Calculated properties

DFT-r2SCAN run on amorphous InGaZnO4, Zn atom (bonded to 4 O at 1.87 to 2.00 Å), defect-free, quenched sample 2 (remark: such values missed their lab check; a learned potential made the glass) finished: QCC C_Q for Zn-67 = -22.9 MHz, electric-field-gradient (EFG) asymmetry η = 0.18
transition-state theory with Eckart tunneling on r2SCAN-D4//ωB97X-D3(BJ) run on Pt(C2H5)(acac) + Zn(C2H5)(acac) product channel of the gas-phase Pt(acac)2 + Zn(C2H5)2 reaction, acac: acetylacetonate (remark: not checked against measurements) finished: log10 k at 100 °C (high-pressure limit, k in cm³ molecule⁻¹ s⁻¹) = -26.5, log10 k at 200 °C (high-pressure limit, k in cm³ molecule⁻¹ s⁻¹) = -24.2, log10 k at 300 °C (high-pressure limit, k in cm³ molecule⁻¹ s⁻¹) = -22.7, log10 k at 400 °C (high-pressure limit, k in cm³ molecule⁻¹ s⁻¹) = -21.6
harmonic transition-state theory on rev-vdW-DF2 run on the reaction AlH3Cl* → AlH2Cl* + H* on Mo(110) (remark: this method missed its lab check on barriers; a bond is so stretched that an adsorbate may be little more than its pieces; the program warned about an electronic state; the barrier may be too low, as DFT didn't follow the whole path) finished: log10 k_f(200 °C) in s⁻¹ = 8.5, log10 k_f(300 °C) in s⁻¹ = 9.3, log10 k_f(400 °C) in s⁻¹ = 9.9
optB88-vdW//rev-vdW-DF2 run on SiClI2(a) → SiI2(a) + Cl(a) on the (110) face of CsCl-prototype RuSi terminated by both Ru and Si (remark: the same calculation in rev-vdW-DF2 missed its lab check; the saddle is mainly another motion than the bond's breaking) finished: E_a from the adsorbed reactant = 1.08 eV
r2SCAN+rVV10 run on BuPO3H2 adsorbed on amorphous HfO2 with 6.7 OH per nm², coverage 0.42 per nm², intact (remark: not checked against measurements; one small patch, and a learned potential made the glass; at best metastable, as a reacted form is lower in r2SCAN+rVV10) finished: adsorption energy, defined as E(adsorbate/surface) − E(surface) − E(free adsorbate) = -2.05 eV
HSE06 on r2SCAN geometries run on amorphous indium gallium oxide with an atomic In:Ga ratio of 3:1, O atom (bonded to 4 In; 2.62 Å from the defect) at an O vacancy holding two H (charge 0; as two H on metals; the missing O was bonded to 3 In; nearest metals In at 1.9 Å, In at 2.1 Å, In at 2.1 Å, In at 3.7 Å and In at 3.7 Å) (remark: such values missed their lab check; a learned potential made the glass) finished: ¹⁷O NMR quadrupolar coupling parameter C_Q = -2.83 MHz
LAK on r2SCAN geometries run on amorphous oxide with a metal composition of In:Ga:Zn = 2:2:1, O atom (bonded to 3 In; 2.03 Å from the defect) at interstitial H (charge +1; as a hydroxyl; nearest metals Zn at 2.4 Å, Zn at 2.6 Å, In at 2.7 Å, In at 2.7 Å and In at 2.8 Å) (remark: such values missed their lab check; a learned potential made the glass) finished: ¹⁷O NMR quadrupolar coupling parameter C_Q = 2.81 MHz
DFT-r2SCAN run on amorphous gallium zinc oxide with an atomic Ga:Zn ratio of 5:1, O atom (of those within 4 Å) whose 1s level changes most at an O vacancy holding one H (charge -1; with two electrons trapped on metals) (remark: such values missed their lab check; a learned potential made the glass; most sites are probably less stable than at charge +1) finished: mean magnitude of the ¹⁷O quadrupolar coupling constant C_Q over 6 sites = 4.51 MHz, smallest absolute ¹⁷O NQCC (C_Q) of 6 oxygen sites = 2.12 MHz, largest absolute ¹⁷O NQCC (C_Q) of 6 oxygen sites = 5.82 MHz, 1σ dispersion in the magnitude of C_Q (e²qQ/h) for ¹⁷O over 6 sites = 1.33 MHz
r2SCAN on r2SCAN+rVV10 geometries run on bare Si(100), with buckled dimers (p(2×2)), surface Si atom (bonded to 3 Si, and to S of the adsorbate; 0.4 Å below the adsorbate-free surface's top heavy atom; one of 2 alike) beside intact adsorbed SF4, coverage 0.85 per nm² (remark: at best metastable, as a reacted form is lower) finished: Si Bader charge (ground state) = 0.30 e, Bader charge on core-ionised Si, counting the hole's positive charge = -0.93 e, range of initial-state Si 2p3/2 core-level shifts among like atoms (max − min) = 0.12 eV
RPBE//r2SCAN+rVV10 run on (10-10) face of β-Si3N4, initially adsorbate-free, following HCl uptake of 2.3 molecules/nm², 1.32 nm² surface cell (remark: a rebuilt layer, which a real surface needn't reach) finished: surface-modification-induced change in vacuum level relative to the electrostatic potential at the slab center = -0.35 eV
r2SCAN+rVV10 run on initially bare anatase TiO2(101) surface at an adsorbed HF coverage of 7.8 nm⁻², 1.16 nm² surface cell (remark: a rebuilt layer, which a real surface needn't reach; from a provisional projection) finished: ICOHP_avg,before of retained O–Ti back bonds for surface O that ends up bonded to 1 added H = -5.92 eV, final-state average ICOHP of the unbroken back bonds to Ti of surface O atoms having 1 added H neighbours = -4.06 eV
DFT (LDA) run on AlN:Mg,V (33.3 and 16.7 cat%, respectively), layered hexagonal structure with the layers fixed flat, zero stress, one Al24Mg16V8N48 special quasirandom structure (SQS) (remark: not checked against measurements) finished: a-axis length = 3.372 Å, c lattice parameter = 4.128 Å
LC-ωPBE-D3(BJ)/SMD//B3LYP-D4 run on aqueous oxidation of the Ge-Ge bond of GeH2(GeH3)-GeH3 (a cluster model of germanium) by H2O2 with NH3, 3 additional explicit water molecules, 1 M preassociated etchant, single-step oxidation (remark: this method missed its lab check; the change with temperature is unreliable; ωB97M-V's barriers for Ge and SiGe are far above those from measured etch rates) finished: log10 of the Eyring rate constant per bond (s⁻¹) at 80 °C and 1 M preassociated etchant = -14.2
rev-vdW-DF2//r2SCAN+rVV10 run on Ru(0001) surface carrying 5.3 adsorbed bromine atoms per nm², with no termination before adsorption, reaction Br(g) → Br(surface), 0.76 nm² surface cell (remark: r2SCAN+rVV10 missed its lab check) finished: mean energy of reaction for building up this coverage from zero = -3.76 eV
r2SCAN ΔSCF on r2SCAN+rVV10 geometries run on bare RuAl (110) substrate, surface Al atom (bonded to 6 Ru and 3 Al, and to Cl of the adsorbate; level with the adsorbate-free surface's top heavy atom) beside reacted SiCl4 (split into Cl2Si (on Ru) and 2 × Cl (on Al and Ru)), θ = 1.00 nm⁻² (remark: its lab check passed, but had no case like this; its calibration, in a metal, may not carry over; other products may be lower) finished: Al 2p3/2 XPS peak position on a Fermi-referenced binding-energy scale calibrated with one measured line = 72.37 eV
r2SCAN+rVV10//rev-vdW-DF2 run on CHCCHC adsorbed on Ir(211) (remark: the same calculation in rev-vdW-DF2 missed its lab check) finished: formation energy relative to CH4(g) and H2(g) = 4.26 eV
DFT-PBEsol run on α-cristobalite SiO2(101) with a single-silanol density of 4.9 nm⁻², band of the bend of OH bonded to Si (the lower in wavenumber of 2 such; one mode per cell) at the reacting site after the step O-HfCl3* + NH3 → O-HfCl2(NH2)* + HCl (earlier: HfCl4 binds at O-H and loses Cl as HCl), cell area 1.6 nm² (remark: not checked against measurements; the product may have lower forms; less sure, as it couples to atoms that were held) finished: IR intensity per cell from the dynamic dipole normal to the surface = 35 km/mol
DFT-r2SCAN run on amorphous oxide with a metal composition of In:Ga:Zn = 4:2:3, O atom (bonded to 2 In and 2 Zn; 3.98 Å from the defect) at an O vacancy (charge +2; the missing O was bonded to 2 In, 1 Ga and 1 Zn; nearest metals Zn at 2.0 Å, In at 2.2 Å, Ga at 2.3 Å, In at 2.6 Å and Zn at 3.1 Å) (remark: not checked against measurements; a learned potential made the glass; without the cell's charged background, about 0.2 eV higher per unit of positive charge; with the core hole its sign may differ) finished: initial-state ΔBE(O 1s) vs. the O mean in the defect-free film = -0.08 eV, ΔE_B(O 1s, initial state) with respect to the same site in the defect-free cell = -0.23 eV
LC-ωPBE-D3(BJ)/SMD//B3LYP-D4 run on the aqueous oxidation of the Si-As bond of Si(OH)3-AsH2 (a cluster model of arsenic-doped silicon) by peracetic acid, 3 further explicit waters, etchant at 1 mol/L, an alternative to the lowest path found, multistep oxidation (remark: this method missed its lab check) finished: Gibbs free energy barrier at 25 °C (largest rise from the reactants or any preceding minimum) = 104.2 kJ/mol
r2SCAN+rVV10//rev-vdW-DF2 run on the reaction MoO(NH)(OH)* + H* → MoO(NH)* + H2O* on Mo/N-terminated β-Mo2N(001) (remark: this method puts whole depositions too far uphill) finished: energy change of the surface reaction, each species adsorbed on its own = 0.62 eV
r2SCAN+rVV10 run on hydrogenated amorphous silicon carbon nitride (SiCN:H) with 21 at.% H (model composition Si46N32C26H28), reaction Si-H + H2O → Si-OH + H2 of one molecule with one Si-H bond, at one 1.48 Å bond picked as typical, with the attacked Si bonded to 1 H, 1 N and 2 C, and the leaving H to 1 Si, with the molecule beside it, before it reacts (remark: the glass is a bond-switching model) finished: q_Bader(attacked Si) = 2.78 e, leaving H Bader charge = -0.67 e, Bader charge on the O atom of the molecule = -1.26 e, Bader charge q(H) of the transferred atom = 0.62 e
r2SCAN with HSE06 band edges run on GeSi3 (space group P-4m2, No. 115), Ca replacing Si, at the 2g position of the ordered alloy, a site surrounded by 2 Si and 2 Ge atoms at 2.38 Å on average (remark: a charge may not be stable; this method missed its lab check) finished: (2-/-) double acceptor level above the valence band = 0.83 eV, (2-/-) double acceptor level below the conduction band = 0.09 eV
harmonic transition-state theory on RPBE//rev-vdW-DF2 run on the reaction Rh(acac)(cod)* + H* → Rh(cod)* + Hacac* on Rh(111), Hacac: acetylacetone (enol), acac: acetylacetonate, cod: 1,5-cyclooctadiene (remark: the path may rise further; a lower path, on which other bonds change too, may exist; only an estimate, as no saddle converged) finished: log₁₀(k_1/s⁻¹), forward step, per site with θ = 1 for each adsorbed reactant, T = 200 °C = 1.6, log₁₀(k_1/s⁻¹), forward step, per site with θ = 1 for each adsorbed reactant, T = 300 °C = 3.9, log₁₀(k_1/s⁻¹), forward step, per site with θ = 1 for each adsorbed reactant, T = 400 °C = 5.6, log10 of the reverse reaction rate per site in s⁻¹ at unit coverages and 300 °C = 1.3
HSE06 ΔSCF on r2SCAN+rVV10 geometries run on hydroxylated α-Al2O3(0001), with 15.3 bridging OH per nm², O atom (bonded to C and Ti; accepting 2 H bonds from O; one of 4 alike) of intact adsorbed Ti(OiPr)4, coverage 0.73 per nm² (remark: not checked against measurements) finished: core-level O 1s binding-energy shift (relative to O bonded to C and Ti in gaseous Ti(OiPr)4) = -0.75 eV
scalar-relativistic Hartree-Fock run on an isolated pair of neutral As and Pd atoms, lowest electronic state found, relative to the separate atoms (remark: not checked against measurements) finished: pair interaction energy at an interatomic distance of 2.2 Å = -0.141 eV
transition-state theory on ωB97M-V//r2SCAN+rVV10 run on amorphous Si2N2O with surface coverages of 1.7 nm⁻² for NH2, 3.4 nm⁻² for OH and 3.4 nm⁻² for NH, HfCl4 adsorbed on a full inhibitor layer of (dimethylamino)trimethylsilane (bound by SiMe3(NMe2) + H* → SiC3H9* + C2H7N; 2.5 per nm²), less one molecule per cell,, lateral cell area 1.18 nm², under 10 Pa of gas (remark: not checked against measurements; one patch of a glass that a learned potential made; the slab has a lower form; with estimated vibrations) finished: log10 of the fractional coverage of physisorbed or chemisorbed intact molecules in equilibrium with the gas at 250 °C, not counting reactions = -2.5
DFT-r2SCAN run on GaN (space group P63mc, No. 186), Ge substituting for Ga at an a-type threading edge dislocation (TED), Burgers vector 1/3⟨11-20⟩, line along [0001], glide plane (1-100), core structure: 5/7 ring, one defect per 10.4 Å of line (remark: this method missed its lab check in Si) finished: defect–dislocation interaction energy at defect charge q = +1, with attraction counted as positive = 0.83 eV
LAK + Boltzmann transport with a constant mean free path run on Li2AgIn (space group F-43m, No. 216), at the r2SCAN equilibrium geometry (remark: the same calculation in r2SCAN missed its lab check) finished: ordinary Hall coefficient for ω_cτ ≪ 1 at 295 K (R_H < 0 for electrons) = 0.682 ×10⁻¹⁰ m³/C
r2SCAN+rVV10//rev-vdW-DF2 run on I2 adsorbed on Si-terminated NiSi2(111) (remark: the same calculation in rev-vdW-DF2 missed its lab check) finished: energy of adsorption (negative = exothermic) = -0.95 eV, formation energy relative to HI(g) and H2(g) = -0.85 eV
DFT-PBEsol run on anatase TiO2 co-doped with 2 Sb on Ti and 2 N on O sites per 8 formula units, minimum-energy configuration among those sampled, fully optimized, Pm symmetry, axes as in undistorted anatase, ordered a ≤ b (remark: the same calculation in r2SCAN+rVV10 missed its lab check; functionals disagree on whether it's polar; the cell is polar, so this may be a frozen ferroelectric's response) finished: soft TO mode frequency for E ∥ a = 128 1/cm, soft-mode frequency ω_s in the b direction = 23 1/cm, soft-mode frequency along the c axis = 339 1/cm, relative weight of the soft mode in the phonon part of the permittivity (E ∥ a) = 0.23, proportion of the ionic dielectric response along b arising from the soft phonon = 0.88, fraction of the c-axis ionic permittivity due to the soft mode = 0.29
ωB97M-V//ωB97X-D3(BJ) run on reactant complex of the gas-phase oxidative addition Ir(C2H4)(acac) + HCl → IrH(C2H4)(acac)Cl, singlet; acac: acetylacetonate (remark: not checked against measurements) finished: relative enthalpy ΔH at 298 K (isolated reactants taken as zero) = -91.4 kJ/mol
DFT-r2SCAN run on N_O in amorphous In-Ga-Zn-O (In:Ga:Zn = 3:1:2), charge +1, as N bonded to an O, with O bonded to Zn at 2.03 Å, In at 2.39 Å, In at 2.57 Å, and N bonded to Ga at 1.92 Å, In at 2.19 Å, In at 2.25 Å (remark: a learned potential made the glass) finished: O-N bond length = 1.509 Å, wavenumber of the highest harmonic normal mode of the defect in a frozen host = 794 1/cm, Bader charge of that O = -0.87 e, Bader charge of that N = -0.89 e